First-principles data

- decomposition of Ni(CH2CHCH2)2* to Ni(CH2CHCH2)(CH2CHCH)* + H* over Ni/Si-terminated NiSi(111) in the presence of coadsorbed N(CH3)2 (2.6 nm⁻²), A = 1.16 nm²: RPBE//rev-vdW-DF2 (remark: the layer rearranges into a higher form than its reference, and a lower one may exist; it binds differently on the clean surface) ETS(covered) − ETS(clean), both relative to the gas phase 2.17 eV
- In2O3 in the amorphous phase, O atom (bonded to 3 In; 2.69 Å from the defect) at interstitial H (charge -1; as H on metal; nearest metals In at 1.9 Å, In at 2.0 Å, In at 2.9 Å, In at 3.3 Å and In at 3.4 Å): DFT (r2SCAN) (remark: not checked against measurements; a learned potential made the glass; the structure isn't a minimum in HSE06; usually not the lowest form at this charge; without the cell's charged background, about 0.2 eV higher per unit of positive charge; with the core hole its sign may differ) O 1s XPS binding energy shift (initial-state approximation) referenced to the mean of all O sites in the defect-free film -0.01 eV, initial-state O 1s core-level binding energy shift relative to the same atom in the defect-free structure -0.33 eV
- InGaZnO4 in the amorphous phase, O atom (bonded to 1 In, 2 Ga and 1 Zn; 2.40 Å from the defect) at an O vacancy holding one H (charge -1; as H on metal; the missing O was bonded to 2 Ga and 1 Zn; nearest metals Ga at 1.4 Å, Zn at 1.9 Å, Ga at 2.3 Å, Ga at 3.0 Å and Zn at 3.4 Å): LAK on r2SCAN geometries (remark: such values missed their lab check; a learned potential made the glass; it may ionize in a larger cell; metals trap two of the electrons, and in HSE06 such forms are almost never as stable as charge +1; the sign means little, as η is near 1) C_Q (e²qQ/h) of ¹⁷O 2.53 MHz
- amorphous Ga2O3, O atom (bonded to 3 Ga; 2.45 Å from the defect) (the lower in coupling of 2 such) at interstitial H (charge -1; as a hydroxyl; nearest metals Ga at 2.5 Å, Ga at 2.6 Å, Ga at 3.1 Å, Ga at 3.1 Å and Ga at 3.2 Å): LAK on r2SCAN geometries (remark: such values missed their lab check; a learned potential made the glass; metals trap two of the electrons; includes a lasting rearrangement of the glass) C_Q (e²qQ/h) of ¹⁷O 5.83 MHz
- SiH3Cl* → SiH2Cl* + H* elementary reaction on Si-terminated PtSi ((011) facet, axes b < a < c) with an Pt precoverage of 17.7 per nm², A = 1.58 nm²: RPBE//rev-vdW-DF2 (remark: an adsorbed state may be short-lived; it may split as it lands; the path may rise further; only an estimate, as no saddle converged; further bonds break past the saddle; the reactant is unbound in this method, so this means little; the top lies below the separated reactants or products) transition-state energy relative to the adsorbed reactant -0.01 eV
- hydroxylated anatase TiO2(001), with 4.7 terminal OH per nm², surface Ti atom (bonded to 4 O, and to O of the adsorbate; 1.4 Å below the adsorbate-free surface's top heavy atom) beside adsorbed atomic O, coverage 0.78 per nm²: r2SCAN+rVV10 (remark: the real surface's full reconstruction is left out; a bond of the surface opens) smallest bond length d(Ti–O) 1.76 angstrom, largest bonded Ti–O distance 2.03 angstrom, distance from surface Ti to the bonded O atom of the adsorbate 2.07 angstrom
- exchange reaction ZrH2Cl2(g) + BH3(g) → ZrH3Cl(g) + BH2Cl(g): ωB97X-D3(BJ) length of the newly formed Zr–H bond in the first product 1.84 angstrom, MBO of the newly formed Zr–H bond in product 1 0.96, Hirshfeld atomic charge of zirconium in product 1 0.70 e
- amorphous In-Ga-Zn-O (In:Ga:Zn = 1:1:4), In atom (bonded to 5 O; 3.83 Å from the defect) at an O vacancy with one H 3.6 Å away (charge -1; as H on metal; the missing O was bonded to 2 In and 2 Zn; the metals nearest to the vacant site are In at 1.8 Å, In at 2.1 Å, Zn at 2.3 Å, Zn at 2.4 Å and In at 3.5 Å): DFT (r2SCAN) (remark: not checked against measurements; a learned potential made the glass; it may ionize in a larger cell; metals trap two of the electrons, and in HSE06 such forms are almost never as stable as charge +1; without the cell's charged background, about 0.2 eV higher per unit of positive charge; with the core hole its sign may differ) In 1s XPS binding energy shift (initial-state approximation) referenced to the mean of all In sites in the defect-free film -0.21 eV, initial-state In 1s core-level binding energy shift relative to the same atom in the defect-free structure -0.14 eV